compound & symmetry & system & theory & result \\
\hline
ordered Hf0.375Zr0.5Ti0.125N & No. 166 & Cl(N) defect (next to 3 Hf and 3 Zr), substitution level 1/16 & HISS & DOS within ~0.4 eV of EF 0.281 states/eV per atom \\
Co2AgCu2 & No. 156 & - & DFT-PBEsol & DOS within ~0.4 eV of EF 0.733 states/eV per atom; spin polarization near the Fermi level -50.54 %; max. atomic spin moment ms 1.668 μB \\
SrPd4In6 & No. 121 & - & mTASK & DOS within ~0.4 eV of EF 0.381 states/eV per atom \\
CeGa2 & No. 191 & - & DFT-PBEsol & DOS within ~0.4 eV of EF 3.211 states/eV per atom; spin polarization near the Fermi level 42.56 %; max. atomic spin moment ms 0.490 μB \\